formula & symmetry & method & result \\
\hline
AlGaN$_{2}$ & P3m1 & r²SCAN & formation energy -1.1 eV/atom \\
Tl2ICl & P4/mmm & r2SCAN+rVV10 & computed band gap 2.0 eV \\
Pd$_{3}$Lu$_{3}$SbAs$_{2}$ & P-62m & GGA-PBEsol & density 10.99 g/cm³; states at Fermi level 0.14 per eV per atom \\
AlZnY & P6$_{3}$mc & GGA-PBEsol & phonon-limited resistivity at 300 K along the best direction 14.13 μΩ cm; ratio of the highest to the lowest resistivity by direction 3.81; phonon-limited resistivity at 77 K by Ziman's formula 2.67 μΩ cm; rise of the phonon-limited resistivity with temperature at 300 K 0.37 % per K; Drude lifetime of the electrons at 300 K 38.1 fs; plasma energy in PBEsol 2.62 eV \\
ZnCuPd$_{2}$ & Fm-3m & r²SCAN & net magnetic moment 0.0 μB/atom \\
AsO$_{2}$ & C2/c & r²SCAN & density 5.67 g/cm³; energy above competing phases 96 meV/atom; cohesive energy 3.99 eV/atom \\
TcLuSrH$_{6}$ & F-43m & HSE & computed least direct gap 3.24 eV \\
Pt2SbTe & R3m & r2SCAN+rVV10 & computed band gap 0.0 eV \\